First-principles data

We ran HSE06 ΔSCF on r²SCAN+rVV10 geometries on a surface Si atom (bonded to 3 Si, and to C of the adsorbate; 0.2 Å below the adsorbate-free surface's top heavy atom; one of 2 alike) beside reacted InMe3 (split into CH3In (on Si) and 2 × CH3 (on Si)) on clean Si(100)-p(2×2) with buckled dimers (adsorption density 0.85 nm⁻²) (remark: its lab check passed, but had no case like this; other products may be lower) and found that its core-level Si 2p3/2 binding energy (from the vacuum level of the adsorbate-free surface, calibrated to one measured line) is 104.46 eV and its core-level Si 2p3/2 binding-energy shift (relative to the substrate's own line) is 0.16 eV.